With rev-vdW-DF2, we obtain for the band of the Si-O stretch of OH bonded to Si (mixed with the motion of the slab's own bonds; the lower in wavenumber of 2 such; 2 modes per cell) at the reacting site after the step O-H* + O-HfBr3* → (O)2HfBr2* + HBr (earlier: HfBr4 binds at O-H and loses Br as HBr) on amorphous SiO2 slab bearing 4.1 OH per square nanometer of surface (supercell cross-section 1.5 nm²) (remark: not checked against measurements; one small patch, and a learned potential made the glass; the product may have lower forms) a per-cell infrared absorption intensity for light polarized normal to the surface of 9.9 km/mol.